Mg3Ga (P6_3/mmc, #194) by r²SCAN => electronic density of states at the Fermi level N(E_F) 0.42 per eV per atom